Simulation summary

Task: estimate the r2SCAN result for trigonal Rb₂PdC₂ (No. 164).
Answer: mass density 3.78 g cm⁻³, energy above the convex hull of competing phases -7 meV per atom and cohesion energy 4.21 eV per atom

Task: estimate the a learned potential, quasi-harmonic to first order, on a structure that the potential relaxed and DFT didn't result for tetragonal LiNi₂FeO₄ (No. 139).
Answer: α_L (directional avg., 300 K, ML potential) 10.8 ×10⁻⁶ K⁻¹, average linear CTE (300–1000 K, MLIP) 12.7 ×10⁻⁶ K⁻¹, MLIP-predicted mode-averaged Gruneisen parameter at room temperature 1.60, α_V K_T (300 K, ML potential) 5.85 MPa/K, linear thermal expansion coefficient along the a axis at room temperature from a machine-learning potential 10.0 ×10⁻⁶ K⁻¹ and b-axis CTE at room temperature (ML potential) 10.0 ×10⁻⁶ K⁻¹

Task: estimate the r2SCAN result for tetragonal LaHgTe (No. 129).
Answer: formation enthalpy -1.20 eV per atom

Task: estimate the r2SCAN result for monoclinic lanthanum pentaphosphide (No. 11).
Answer: mass density 3.67 g cm⁻³, energy above the convex hull of competing phases -14 meV per atom and cohesion energy 4.17 eV per atom

Q: What does r²SCAN+rVV10 give for trigonal LiLaPo₂ (No. 156)?
A: The formation enthalpy is -1.30 eV per atom.

Q: What does r²SCAN+rVV10 give for BeGeN2 (Pna21)?
A: The volume is 9.1 Å3/atom.

Task: estimate the r²SCAN+rVV10 result for monoclinic Tl₂HfSnSe₄ (No. 15).
Answer: hole effective mass in the heaviest direction 0.52 m₀, energy separation between the highest and second-highest valence bands at the VBM k-point 0.82 eV, smallest splitting between the lowest and next conduction bands near the conduction band minimum 0.70 eV, smallest energy separation to the next band among states near the valence band maximum 0.51 eV, absolute CBM offset between spin channels 0.00 eV and splitting between the spin-up and spin-down valence band maxima 0.00 eV

Q: What does HSE06 give for vacancy-ordered double perovskite caesium hexachlorogermanate?
A: The net magnetization is 0.00 μB per atom.

Task: estimate the r²SCAN+rVV10 result for monoclinic InGa₂Se₃ (No. 15).
Answer: volume 26.2 Å3/atom

Task: estimate the DD-RSH-CAM with spin-orbit coupling result for cubic plumbous iodide (No. 227).
Answer: calculated band-gap energy 3.05 eV
In the lab, PbI2 (P-3m1) shows a band gap of 2.32 eV (298 K, direct).

Task: estimate the r2SCAN result for BaMgIn3 (I-4m2).
Answer: mass density 5.69 g cm⁻³, energy above the convex hull of competing phases -16 meV per atom, cohesion energy 2.69 eV per atom and density of states at the Fermi level 0.32 per eV per atom

Q: What does r2SCAN give for tetragonal KGa₃Sn (No. 107)?
A: The mass density is 5.06 g cm⁻³, the cohesion energy is 2.72 eV per atom and the density of states at the Fermi level is 0.211 per eV per atom.